With DFT (r2SCAN), we obtain for Mg2Pt8Sb (space group P4/mmm) a mean Bader basin volume (Mg) of 4.9 Å³, a mean Bader basin volume (Pt) of 19.1 Å³ and a mean Bader basin volume (Sb) of 17.1 Å³.
With DFT (r2SCAN), we obtain for Ba$_8$Rh$_3$Au$_2$ (space group C2/m, #12) a mean Bader basin volume (Ba) of 38.2 Å³, a mean Bader basin volume (Rh) of 41.4 Å³ and a mean Bader basin volume (Au) of 47.6 Å³.
Calculations on Pd$_5$PtCu$_6$ (space group Cmmm, #65) with DFT (r2SCAN) yield a mean Bader basin volume (Pd) of 15.5 Å³, a mean Bader basin volume (Pt) of 17.6 Å³ and a mean Bader basin volume (Cu) of 10.7 Å³.
Calculations on Ba2Pd4ZnAs3 (space group P-4m2) with DFT (r2SCAN) yield a mean Bader basin volume (Ba) of 24.3 Å³, a mean Bader basin volume (Pd) of 20.3 Å³, a mean Bader basin volume (Zn) of 15.2 Å³ and a mean Bader basin volume (As) of 21.3 Å³.
Calculations on Ca$_2$Al$_3$Sn (space group R$\bar{3}$m, #166) with DFT (r2SCAN) yield a mean Bader basin volume (Ca) of 15.0 Å³, a mean Bader basin volume (Al) of 23.1 Å³ and a mean Bader basin volume (Sn) of 36.2 Å³.
Calculations on Y$_2$ScZrP$_4$ (space group P2/m, #10) with DFT (r2SCAN) yield a mean Bader basin volume (Y) of 14.7 Å³, a mean Bader basin volume (Sc) of 10.8 Å³, a mean Bader basin volume (Zr) of 13.8 Å³ and a mean Bader basin volume (P) of 27.7 Å³.
Calculations on Sc$_{11}$Zn$_4$In$_9$ (space group Cmmm, #65) with DFT (r2SCAN) yield a mean Bader basin volume (Sc) of 13.2 Å³, a mean Bader basin volume (Zn) of 22.3 Å³ and a mean Bader basin volume (In) of 29.9 Å³.
Calculations on Mg$_8$V$_5$O$_{16}$ (space group P1, #1) with r2SCAN+U yield a mean Bader basin volume (Mg) of 4.7 Å³, a mean Bader basin volume (V) of 7.7 Å³ and a mean Bader basin volume (O) of 13.7 Å³.
Calculations on BaSrOSe (space group Pca2$_1$, #29) with r2SCAN+rVV10 yield a mean Bader basin volume (Ba) of 29.0 Å³, a mean Bader basin volume (Sr) of 21.1 Å³, a mean Bader basin volume (O) of 22.4 Å³ and a mean Bader basin volume (Se) of 46.7 Å³.
With DFT (r2SCAN), we obtain for AgZn (space group Cmcm, #63) a mean Bader basin volume (Ag) of 17.6 Å³ and a mean Bader basin volume (Zn) of 13.6 Å³.
Calculations on BaYCuCoO$_5$ (space group P4/nmm, #129) with r2SCAN+U yield a mean Bader basin volume (Ba) of 21.7 Å³, a mean Bader basin volume (Y) of 11.9 Å³, a mean Bader basin volume (Cu) of 9.9 Å³, a mean Bader basin volume (Co) of 8.4 Å³ and a mean Bader basin volume (O) of 12.3 Å³.
With r2SCAN+U, we obtain for Mg$_{14}$ZnCoO$_{16}$ (space group Pmmm, #47) a mean Bader basin volume (Mg) of 4.5 Å³, a mean Bader basin volume (Zn) of 8.4 Å³, a mean Bader basin volume (Co) of 8.8 Å³ and a mean Bader basin volume (O) of 13.7 Å³.
Calculations on Ni$_8$Ru (space group I4/mmm, #139) with DFT (r2SCAN) yield a mean Bader basin volume (Ni) of 10.6 Å³ and a mean Bader basin volume (Ru) of 13.8 Å³.
With DFT (r2SCAN), we obtain for Rh6Zn5As (space group Immm) a mean Bader basin volume (Rh) of 15.8 Å³, a mean Bader basin volume (Zn) of 10.5 Å³ and a mean Bader basin volume (As) of 13.0 Å³.
With DFT (r2SCAN), we obtain for Zr4Mo2C3P3 (space group C2/c) a mean Bader basin volume (Zr) of 12.2 Å³, a mean Bader basin volume (Mo) of 13.4 Å³, a mean Bader basin volume (C) of 12.9 Å³ and a mean Bader basin volume (P) of 20.1 Å³.
With DFT (r2SCAN), we obtain for NaAuS$_4$O$_{14}$ (space group P2$_1$/c, #14) a mean Bader basin volume (Na) of 8.5 Å³, a mean Bader basin volume (Au) of 18.5 Å³, a mean Bader basin volume (S) of 3.9 Å³ and a mean Bader basin volume (O) of 17.0 Å³.
Calculations on SrCaVF$_6$ (space group P$\bar{3}$1c, #163) with r2SCAN+U yield a mean Bader basin volume (Sr) of 17.8 Å³, a mean Bader basin volume (Ca) of 11.7 Å³, a mean Bader basin volume (V) of 10.5 Å³ and a mean Bader basin volume (F) of 16.9 Å³.
With r2SCAN+rVV10, we obtain for Ba$_2$Ca$_2$Sb$_2$F (space group I4/mmm, #139) a mean Bader basin volume (Ba) of 33.0 Å³, a mean Bader basin volume (Ca) of 14.3 Å³, a mean Bader basin volume (Sb) of 52.3 Å³ and a mean Bader basin volume (F) of 15.1 Å³.
With DFT (r2SCAN), we obtain for Pt$_2$TiIn (space group Pmmn, #59) a mean Bader basin volume (Pt) of 20.6 Å³, a mean Bader basin volume (Ti) of 9.7 Å³ and a mean Bader basin volume (In) of 14.8 Å³.
Calculations on GdAg2InO4 (space group P-3m1) with DFT (r2SCAN) yield a mean Bader basin volume (Ag) of 23.1 Å³, a mean Bader basin volume (Gd) of 14.2 Å³, a mean Bader basin volume (In) of 12.7 Å³ and a mean Bader basin volume (O) of 13.8 Å³.
With r2SCAN+rVV10, we obtain for SbN2Se2 (space group C2/m) a mean Bader basin volume (Sb) of 19.4 Å³, a mean Bader basin volume (N) of 19.3 Å³ and a mean Bader basin volume (Se) of 33.3 Å³.
Calculations on Y$_3$Ir$_5$B$_2$ (space group P4/mbm, #127) with DFT (r2SCAN) yield a mean Bader basin volume (Y) of 13.2 Å³, a mean Bader basin volume (Ir) of 20.8 Å³ and a mean Bader basin volume (B) of 7.1 Å³.
Calculations on Fe$_4$Pd$_5$Ag (space group P4/mmm, #123) with DFT (r2SCAN) yield a mean Bader basin volume (Fe) of 11.1 Å³, a mean Bader basin volume (Pd) of 16.4 Å³ and a mean Bader basin volume (Ag) of 15.7 Å³.
With DFT (r2SCAN), we obtain for LiBiB$_2$O$_5$ (space group C2/c, #15) a mean Bader basin volume (Li) of 3.3 Å³, a mean Bader basin volume (Bi) of 19.3 Å³, a mean Bader basin volume (B) of 1.7 Å³ and a mean Bader basin volume (O) of 16.3 Å³.